First-principles data

* trigonal La$_2$SSeH$_2$ in No. 164, with the lattice vectors of Y$_2$SSeH$_2$: GW (G₀W₀@HSE06) calculated band gap 3.43 eV
* Mg2Cd2Hg2TeS5 in C2, +3% uniaxial strain along [010]: MACE-MPA-0 (machine-learned potential) (remark: without LO-TO splitting) top optical phonon 309 cm⁻¹
* TiNbMoCu in F-43m, -0.5% biaxial strain in the (001) plane: PET-MAD-S 1.6 (machine-learned potential) volume 15.3 Å³ per atom
* tetragonal In$_2$Ga$_2$BN$_5$ in No. 119: LAK hole mass (harmonic mean over directions) 0.369 m_e
* trigonal ZrCo$_2$P$_2$ in No. 164, uniaxial [11$\bar{2}$0] strain of +1%: MACE-MPA-0 (machine-learned potential) (remark: without LO-TO splitting) top optical phonon 371 cm⁻¹
* monoclinic NiRu$_3$ in No. 12: LDA density of states within about 0.2 eV of the Fermi level 1.191 states/eV per atom, mean Fermi velocity 3.872 10⁵ m/s
* Au3VS2Te2 in Cmm2: mBEEF energy of formation -0.35 eV per atom
* tetragonal ordered MgIn$_{0.75}$Ga$_{0.25}$ in No. 123: PET-OMat-S (machine-learned potential) energy of formation -0.11 eV per atom
* tetragonal YPt$_2$Pd in No. 123: HSE06 energy of formation -1.14 eV per atom
* monoclinic Ca$_2$HfZrN$_4$ in No. 10: MS-PBEl volume 13.3 Å³ per atom
* tetragonal Ti$_2$Pd$_3$Ag in No. 99: HSE06 calculated band gap 0.00 eV
* tetragonal Al$_2$CO in No. 115: LC-ωPBE calculated smallest direct gap 7.470 eV
* CaAlAg4 in F-43m: PBEsol bulk modulus 85 GPa
* HfSn2S6 in R-3: optB88-vdW calculated smallest direct gap 0.635 eV
* rhombohedral NaLaTe$_2$ in No. 166: HSE06 energy of formation -1.62 eV per atom
* rhombohedral ordered Mo$_{1.5}$W$_{0.5}$O$_3$ in No. 146: r2SCAN volume 10.5 Å³ per atom
* ScInN2 in P3m1, -3% uniaxial strain along [1-100]: PBEsol volume 14.6 Å³ per atom
* tetragonal ordered In$_{0.6}$Al$_{0.4}$P in No. 119, (001) in-plane biaxial strain of -2%: r2SCAN volume 23.1 Å³ per atom
* rhombohedral KMg$_2$Cd$_2$P$_3$ in No. 166, with the lattice vectors of KMg$_2$Cd$_2$As$_3$: r2SCAN calculated smallest direct gap 0.912 eV
* trigonal HfPt$_2$O$_6$ in No. 162: PBEsol bulk modulus 228 GPa
* monoclinic Al$_4$S$_4$TeSe in No. 8, (100) in-plane biaxial strain of -3%: rVV10 lowest optical phonon at the zone centre (negative if imaginary) 37.57 cm⁻¹
* rhombohedral Zn$_3$Al$_2$O$_6$ in No. 160: LDA mean electron mass 0.29 electron masses
* cubic CdCoNiPb in No. 216, with the lattice vectors of CdRhNiPb: HSE06 density of states within about 0.2 eV of the Fermi level 0.226 states/eV per atom, spin polarisation near the Fermi level -9.49 %, largest spin moment on one atom 1.929 μB
* trigonal MnTeF in No. 156: rVV10 (remark: not the ground state) volume 20.4 Å³ per atom